r2SCAN+rVV10 predicts that the (001) surface of LiReO$_{2}$F$_{4}$ (P$\bar{4}$2$_{1}$m, #113) has a surface formation energy of 0.15 J m⁻².